First-principles data

At the HSE06 level, a neutral germanium-site vacancy (V_Ge) (site 8 of 8) in ordered Sn0.1875Si0.3125Ge0.5 [R3m, no. 160] (48-atom supercell) shows a DOS near EF (about ±0.4 eV) of 0.116 states/eV per atom.

According to r2SCAN, Al5Ba5Sn [P-6m2, no. 187] (remark: doubtful) has a DOS near EF (about ±0.4 eV) of 0.372 states/eV per atom.

At the PBEsol level, the (001) surface of AlNbO4 [P2/c] (9.7 Å film) shows a conduction band minimum below the vacuum level of 4.11 eV.

According to MACE-MPA-0 (machine-learned potential), substitutional iridium on the indium site (Ir_In) in phi-AgIn2 [I4/mcm, no. 140] (substitution level 1/16) has a substitution energy E_sub of 0.64 eV.

At the EAM (force field) level, Ag10Au3Cu [Pm, no. 6] shows an average volume per atom of 16.7 Å³ per atom.

At the BEEF-vdW level, GaMg4Sn5 [P4/mmm, no. 123] (remark: doubtful: it includes the strain energy of another functional's geometry) shows a formation energy of -0.05 eV/atom.

At the PBEsol level, a thin film exposing the (110) face of NZr4 (roughly 11 angstroms thick) shows a WF of 3.20 eV.

According to SevenNet-l3i5 (machine-learned potential), AgF6KZr [P312, no. 149] has an isotropic shear modulus μ (Hill approximation) of 7.73 GPa, a Young's modulus (Voigt–Reuss–Hill average) of 20.65 GPa, an elastic modulus C11 of 40.64 GPa, an elastic modulus C12 of 26.32 GPa, an elastic modulus C13 of 14.70 GPa and an elastic modulus C33 of 19.04 GPa.

At the HISS level, CdZnS2 [Cm] shows a theoretical min. direct gap of 3.015 eV.

Experiment gives undoped Mg2SiO4 (forsterite, Pnma) an optical gap of 7.5 eV (single crystal, onset of absorption, possibly excitonic, band gap may be higher, optical transmission). At the HSE06 level, substitutional copper on the magnesium site (Cu_Mg) (site 2 of 2) in Mg2SiO4 (magnesium orthosilicate) [P-3m1, no. 164] (substitution level 1/12) shows a theoretical largest gap near EF of 3.732 eV, a theoretical energy separation between the highest filled and lowest empty states of 3.732 eV, a total spin magnetic moment of the cell of 1 Bohr magnetons and a maximum local spin moment of 0.762 Bohr magnetons.

In the lab, Se (phase not stated) shows a work function of 5.9 eV (clean surface in vacuum). According to r²SCAN+D3(BJ)-ATM, the (111) surface of Se [Pm-3m] (6.4 Å film) (remark: doubtful) has a WF of 5.14 eV.

According to PET-MAD-S 1.6 (machine-learned potential), the neutral hydrogen interstitial (H_i) in C5Si3Ti2 [Imm2, no. 44] (50-site supercell, all Δμ = 0 relative to the elemental phases) has an E_form of 0.24 eV.